Crystal  System  Functional  Remark  Result
O interstitial near the amorphous La2O3/amorphous SiO2 interface  2.7 Å into the amorphous La2O3 from interface 1, bonded to 2 La + 1 O at charge 0, bonded to 3 La + 1 Si at charge -2  DFT-HSE06  one site in one model; includes a wider rearrangement of the stack; the defect moves or rebonds away from this site; not converged with the cell's size; this method missed its lab check  ε(0/-2) − E_VBM, a-La2O3 1.57 eV; depth of the (0/-2) defect level below the conduction band edge of amorphous La2O3 3.16 eV; ε(0/-2) − E_VBM, a-SiO2 3.66 eV; depth of the (0/-2) defect level below the conduction band edge of amorphous SiO2 3.81 eV
near-interface oxygen vacancy in a-La2O3/a-HfO2  0.5 Å into the amorphous HfO2 from interface 1  TASK  one site in one model; the glass itself may hold the carrier; the same calculation in HSE06 missed its lab check  ε(-1/-2) − E_VBM, a-La2O3 3.96 eV